Q: What does DFT-r2SCAN give for a (10-11)-oriented trigonal Ba-Sr-In compound Ba3Sr2In4 surface (P-3m1, trigonal) (4.6 Å thick)?
A: The vacuum work function is 2.6 eV.

Q: What does DFT (LDA) give for the (010) surface of Cu2Ni3Sn2 (Cm) (3.9 Å film)?
A: The vacuum work function is 4.5 eV.

Q: What does DFT-PBEsol give for a (0 0 1)-oriented monoclinic palladium indium antimonide Pd2InSb surface (P21/c, monoclinic) (15.4 Å thick)?
A: The vacuum work function is 4.4 eV.

Q: What does r2SCAN+D3(BJ)-ATM give for the (100) surface of Ca2AlF8 (C2/m) (13.1 Å film)?
A: The vacuum work function is 7.8 eV.

Q: What does DFT-r2SCAN give for a (0 1 0)-oriented monoclinic calcium ruthenium silicide Ca2RuSi2 surface (C2/m, monoclinic) (4.3 Å thick)?
A: The vacuum work function is 2.4 eV.

Q: What does r2SCAN+SOC give for a (11-20)-oriented rhombohedral La-Pd-Au-In compound LaPdAuIn surface (R3m, rhombohedral) (7.1 Å thick)?
A: The vacuum work function is 3.2 eV.

Task: estimate the DFT-r2SCAN result for the (11-20) surface of BaSbAs (P3m1) (9.6 Å film).
Answer: vacuum work function 3.5 eV

Task: estimate the DFT-r2SCAN result for the (11-20) surface of Mo2Ru3Ni (P3m1) (4.1 Å film).
Answer: vacuum work function 4.2 eV

Q: What does DFT (LDA) give for the (10-11) surface of LaC8 (P6/mmm) (12.7 Å film)?
A: The vacuum work function is 2.4 eV.

Task: estimate the DFT-r2SCAN result for a (1 1 0)-oriented tetragonal Nb-Mo-Ru compound Nb3MoRu2 surface (P4/mmm, tetragonal) (6.7 Å thick).
Answer: vacuum work function 4.5 eV

Task: estimate the DFT-r2SCAN result for the (100) surface of AgPSe (Pnma) (12.3 Å film).
Answer: vacuum work function 4.6 eV

Q: What does DFT-r2SCAN give for a (0 0 1)-oriented rock-salt neptunium arsenide surface (11.4 Å thick)?
A: The vacuum work function is 3.6 eV.

Task: estimate the vdW-DF-C09 result for a (1 0 0)-oriented orthorhombic LaNi2GeN surface (Cmcm, orthorhombic) (7.3 Å thick).
Answer: vacuum work function 3.4 eV

Task: estimate the DFT-PBEsol result for a (11-20)-oriented trigonal Pt-Ni-Al compound PtNiAl3 surface (P3m1, trigonal) (8.2 Å thick).
Answer: vacuum work function 4.8 eV

Task: estimate the optPBE-vdW result for a two-dimensional crystal of monoclinic RuTlOCl4 (C2/m, monoclinic) (2L) (remark: doubtful).
Answer: vacuum work function 6.8 eV

Q: What does r2SCAN+SOC give for the (100) surface of Y2ZrP3 (I4/mmm) (5.8 Å film)?
A: The vacuum work function is 3.7 eV.